Calculated properties

1. R-stacked bilayer of trigonal prismatic MoSe2 with the top-layer anions directly above the bottom-layer metal atoms, biaxial strain ε = -1%, site order: bottom to top, uppercase = anion: DFT (LDA) (remark: not checked against measurements) van der Waals gap (distance between facing atomic planes) 3.062 angstrom, Δφ (electrostatic potential in vacuum, above minus below) -64.4 mV, interlayer C-mode frequency (rigid-layer approximation) 19.7 cm⁻¹, interlayer breathing mode frequency in the rigid-layer approximation 29.8 cm⁻¹, energy spacing between the highest and second-highest valence bands at K 72 meV, change in average atomic-site electrostatic potential from the bottom layer to the top layer -60.3 mV
2. bilayer of WSSe (Se-W-S from the bottom) on MoSSe (Se-Mo-S from the bottom) in AbA BaB stacking, anion positions in capital letters, lowest plane first, strained to remove the lattice mismatch: r²SCAN+rVV10 (remark: not checked against measurements) van der Waals gap (distance between facing atomic planes) 3.188 angstrom, Δφ (electrostatic potential in vacuum, above minus below) -1346.0 mV, interlayer C-mode frequency (rigid-layer approximation) 17.4 cm⁻¹, interlayer breathing mode frequency in the rigid-layer approximation 30.8 cm⁻¹, 2D electron density lost by the bottom layer to the top layer -3.37 ×10¹² cm⁻²
3. a parallel bilayer of WS2 in AbA BcB stacking, at -2% biaxial strain, sites lettered from the bottom, anions in capitals: r²SCAN+rVV10 (remark: not checked against measurements) van der Waals gap (distance between facing atomic planes) 3.162 angstrom, Δφ (electrostatic potential in vacuum, above minus below) -46.9 mV, interlayer C-mode frequency (rigid-layer approximation) 16.1 cm⁻¹, interlayer breathing mode frequency in the rigid-layer approximation 28.6 cm⁻¹, energy spacing between the highest and second-highest valence bands at K 52 meV, change in average atomic-site electrostatic potential from the bottom layer to the top layer -45.8 mV
4. antiparallel SnS2 homobilayer with the stacking sequence AbC AcB, biaxial strain ε = +4%, site order: bottom to top, uppercase = anion: DFT (LDA) (remark: not checked against measurements) van der Waals gap (distance between facing atomic planes) 2.639 angstrom, Δφ (electrostatic potential in vacuum, above minus below) 53.8 mV, interlayer C-mode frequency (rigid-layer approximation) 26.4 cm⁻¹, interlayer breathing mode frequency in the rigid-layer approximation 37.2 cm⁻¹, change in average atomic-site electrostatic potential from the bottom layer to the top layer 54.0 mV
5. antiparallel SnSe2 homobilayer with the stacking sequence AbC AcB, biaxial strain ε = +2%, site order: bottom to top, uppercase = anion: r²SCAN+rVV10 (remark: not checked against measurements) van der Waals gap (distance between facing atomic planes) 3.045 angstrom, Δφ (electrostatic potential in vacuum, above minus below) 23.2 mV, interlayer C-mode frequency (rigid-layer approximation) 17.2 cm⁻¹, interlayer breathing mode frequency in the rigid-layer approximation 26.1 cm⁻¹, change in average atomic-site electrostatic potential from the bottom layer to the top layer 24.8 mV, 2D electron density lost by the bottom layer to the top layer -0.65 ×10¹² cm⁻²
6. antiparallel HfSe2 homobilayer with the stacking sequence AbC AcB, vertical pressure Pz = 1 GPa, site labels in bottom-up order, uppercase anions: optB86b-vdW (remark: not checked against measurements; sensitive to the choice of valence shells) van der Waals gap (distance between facing atomic planes) 2.982 angstrom
7. R-stacked bilayer of trigonal prismatic WSe2 with the top-layer anions directly above the bottom-layer metal atoms, biaxial strain ε = -1%, site order: bottom to top, uppercase = anion: DFT (LDA) (remark: not checked against measurements) van der Waals gap (distance between facing atomic planes) 3.098 angstrom, Δφ (electrostatic potential in vacuum, above minus below) -61.5 mV, interlayer C-mode frequency (rigid-layer approximation) 16.2 cm⁻¹, interlayer breathing mode frequency in the rigid-layer approximation 25.2 cm⁻¹, energy spacing between the highest and second-highest valence bands at K 72 meV, change in average atomic-site electrostatic potential from the bottom layer to the top layer -58.2 mV
8. MoSSe/MoSe2 bilayer (AbA BaB stacking, top layer ordered Se-Mo-S from the interface outward), anion positions in capital letters, lowest plane first, strained to remove the lattice mismatch: r²SCAN+rVV10 (remark: not checked against measurements) van der Waals gap (distance between facing atomic planes) 3.271 angstrom, Δφ (electrostatic potential in vacuum, above minus below) -731.3 mV, interlayer C-mode frequency (rigid-layer approximation) 18.1 cm⁻¹, interlayer breathing mode frequency in the rigid-layer approximation 31.2 cm⁻¹, 2D electron density lost by the bottom layer to the top layer -0.01 ×10¹² cm⁻²